First-principles data

r2SCAN+rVV10 run on m-Hf0.5Zr0.5O2 (110) slab in vacuum (P21/c, 8 cation layers), alternating planes of hafnium and zirconium, uptake of 4 H2O per 38 Å² cell on each face (remark: not checked against measurements) finished: E − E_ref (ref.: bulk monoclinic P21/c with isolated H2O at 0 K) = -192.6 meV per cation, bulk energy of the parent phase with respect to monoclinic P21/c bulk = 0.4 meV per cation